We ran hybrid DFT (HSE06) on a pair made of Te incorporated on the P sublattice and a H interstitial in zinc-blende GaP (charge +1, spin 1/2, about Cs symmetry, nucleus: H with 1 P at 1.50 Å, part of the defect, 4.13 Å from the atom with the most spin) (remark: this charge is never the stable one) and found that its isotropic ¹H hyperfine coupling a is 402 MHz, its axial ¹H hyperfine coupling b (A∥ = a + 2b) is 0.76 MHz, its net spin on the atom (in its Voronoi cell) is 0.203 electrons, its net s spin on the atom (in its PAW sphere) is 0.103 electrons and its net p spin on the atom (in its PAW sphere) is -0.001 electrons.
When La on Zr's site next to interstitial H in HfZrO4 [Pc] (polar orthorhombic phase, Hf and Zr in alternate (001) planes, charge -1, spin 1/2, about C1 symmetry, nucleus: H with 1 O at 0.97 Å, 1 Hf at 2.36 Å, 1 Zr at 2.43 Å and 1 La at 2.94 Å, part of the defect, 2.43 Å from the atom with the most spin) is calculated with r²SCAN on HSE06 geometries (remark: this charge is never the stable one), the isotropic ¹H hyperfine coupling a is 4.74 MHz, the axial ¹H hyperfine coupling b (A∥ = a + 2b) is 2.14 MHz and the net spin on the atom (in its Voronoi cell) is 0.005 electrons.
When a pair made of Sn incorporated on the Ga sublattice and a H interstitial in wurtzite GaN [P6_3mc] (charge +1, spin 1/2, about Cs symmetry, nucleus: H with 1 N at 1.03 Å, part of the defect, 3.57 Å from the atom with the most spin) is calculated with r²SCAN on HSE06 geometries (remark: this charge is never the stable one), the isotropic ¹H hyperfine coupling a is 144 MHz, the axial ¹H hyperfine coupling b (A∥ = a + 2b) is 3.20 MHz and the net spin on the atom (in its Voronoi cell) is 0.056 electrons.
We ran PBEsol on HSE06 geometries on a pair made of Ga incorporated on the Ti sublattice and a H interstitial in rutile TiO2 (charge -1, spin 1/2, about C1 symmetry, nucleus: H with 1 O at 0.98 Å, part of the defect, 5.62 Å from the atom with the most spin) and found that its isotropic ¹H hyperfine coupling a is 0.00 MHz, its axial ¹H hyperfine coupling b (A∥ = a + 2b) is 0.26 MHz and its net spin on the atom (in its Voronoi cell) is 0.000 electrons.
When Mg on C's site next to interstitial H in C [Fd-3m] (charge +1, spin 1, about C3v symmetry, nucleus: H with 1 C at 1.01 Å and 1 Mg at 1.58 Å, part of the defect, 2.22 Å from the atom with the most spin) is calculated with hybrid DFT (HSE06), the isotropic ¹H hyperfine coupling a is 2.39 MHz, the axial ¹H hyperfine coupling b (A∥ = a + 2b) is -0.35 MHz, the net spin on the atom (in its Voronoi cell) is 0.042 electrons, the net s spin on the atom (in its PAW sphere) is 0.001 electrons and the net p spin on the atom (in its PAW sphere) is -0.001 electrons.
When a pair made of N incorporated on the O sublattice and a H interstitial in A-type La2O3 (charge +1, spin 1/2, on the O site with 6 La at a mean 2.73 Å, about C1 symmetry, nucleus: H with 1 N at 1.03 Å and 3 La at 2.47 to 2.52 Å, part of the defect, 1.03 Å from the atom with the most spin) is calculated with DD-PBE0 on HSE06 geometries (remark: this charge is never the stable one), the isotropic ¹H hyperfine coupling a is -46.7 MHz, the axial ¹H hyperfine coupling b (A∥ = a + 2b) is 25.7 MHz and the net spin on the atom (in its Voronoi cell) is 0.059 electrons.
When a pair made of a H interstitial and a H interstitial in θ-Al2O3 [C2/m] (charge -1, spin 1/2, about C1 symmetry, nucleus: H with 2 Al at 1.62 to 1.63 Å, part of the defect, 2.18 Å from the atom with the most spin) is calculated with r²SCAN on HSE06 geometries (remark: this charge is never the stable one), the isotropic ¹H hyperfine coupling a is -0.70 MHz, the axial ¹H hyperfine coupling b (A∥ = a + 2b) is 3.95 MHz and the net spin on the atom (in its Voronoi cell) is -0.001 electrons.
We ran DD-PBE0 on HSE06 geometries on Mg on B's site next to interstitial H in h-BN [P63/mmc] (at the measured lattice, charge -1, spin 1/2, about Cs symmetry, nucleus: H with 1 N at 1.02 Å and 1 Mg at 2.07 Å, part of the defect, 4.12 Å from the atom with the most spin) (remark: this charge is never the stable one) and found that its isotropic ¹H hyperfine coupling a is -2.04 MHz, its axial ¹H hyperfine coupling b (A∥ = a + 2b) is 2.25 MHz and its net spin on the atom (in its Voronoi cell) is 0.003 electrons.
We ran PBEsol on HSE06 geometries on a pair made of Zn incorporated on the Al sublattice and a H interstitial in wurtzite AlN (charge +1, spin 1/2, about Cs symmetry, nucleus: H with 1 N at 1.01 Å and 1 Zn at 1.85 Å, part of the defect, 2.64 Å from the atom with the most spin) and found that its isotropic ¹H hyperfine coupling a is 0.38 MHz, its axial ¹H hyperfine coupling b (A∥ = a + 2b) is 1.31 MHz and its net spin on the atom (in its Voronoi cell) is 0.000 electrons.
We ran r²SCAN on HSE06 geometries on Y on Ge's site next to interstitial H in alpha-quartz GeO2 [P3121] (charge +1, spin 1/2, about C1 symmetry, nucleus: H with 1 O at 0.99 Å, part of the defect, 2.55 Å from the atom with the most spin) (remark: a lower, rearranged state exists) and found that its isotropic ¹H hyperfine coupling a is 0.09 MHz, its axial ¹H hyperfine coupling b (A∥ = a + 2b) is 4.00 MHz and its net spin on the atom (in its Voronoi cell) is -0.001 electrons.
We ran PBEsol on HSE06 geometries on a pair made of N incorporated on the O sublattice and a H interstitial in HfO2 [Pca2_1] (charge -1, spin 1/2, on the O site with 3 Hf at a mean 2.10 Å, about C1 symmetry, nucleus: H with 1 N at 1.02 Å and 2 Hf at 2.37 to 2.41 Å, part of the defect, 2.76 Å from the atom with the most spin) (remark: this charge is never the stable one; the electron may be partly the host's own) and found that its isotropic ¹H hyperfine coupling a is 1.65 MHz, its axial ¹H hyperfine coupling b (A∥ = a + 2b) is 1.18 MHz and its net spin on the atom (in its Voronoi cell) is 0.006 electrons.
We ran PBEsol on HSE06 geometries on interstitial H next to interstitial O in cubic Y2O3 [Ia-3] (charge 0, spin 1/2, about C1 symmetry, nucleus: H with 1 O at 0.98 Å and 3 Y at 2.38 to 2.70 Å, part of the defect, 4.68 Å from the atom with the most spin) (remark: this charge is never the stable one) and found that its isotropic ¹H hyperfine coupling a is 0.01 MHz, its axial ¹H hyperfine coupling b (A∥ = a + 2b) is 0.59 MHz and its net spin on the atom (in its Voronoi cell) is 0.000 electrons.
When a pair made of a P vacancy and a H interstitial in zinc-blende InP (charge +1, spin 1/2, about Cs symmetry, nucleus: H with 2 In at 2.03 Å, part of the defect, 3.34 Å from the atom with the most spin) is calculated with r²SCAN on HSE06 geometries (remark: this charge is never the stable one), the isotropic ¹H hyperfine coupling a is 57.2 MHz, the axial ¹H hyperfine coupling b (A∥ = a + 2b) is 2.43 MHz and the net spin on the atom (in its Voronoi cell) is 0.090 electrons.
When a pair made of Y incorporated on the Zr sublattice and a H interstitial in monoclinic ZrO2 (charge -1, spin 1/2, about C1 symmetry, nucleus: H with 1 O at 0.98 Å and 1 Zr at 2.35 Å, part of the defect, 2.35 Å from the atom with the most spin) is calculated with r²SCAN on HSE06 geometries (remark: this charge is never the stable one), the isotropic ¹H hyperfine coupling a is 7.78 MHz, the axial ¹H hyperfine coupling b (A∥ = a + 2b) is 2.14 MHz and the net spin on the atom (in its Voronoi cell) is 0.010 electrons.
We ran r²SCAN on HSE06 geometries on a pair made of O incorporated on the As sublattice and a H interstitial in zinc-blende GaAs (charge +1, spin 1/2, about Cs symmetry, nucleus: H with 1 O at 0.99 Å, part of the defect, 2.26 Å from the atom with the most spin) (remark: this charge is never the stable one) and found that its isotropic ¹H hyperfine coupling a is -12.7 MHz, its axial ¹H hyperfine coupling b (A∥ = a + 2b) is 21.3 MHz and its net spin on the atom (in its Voronoi cell) is 0.220 electrons.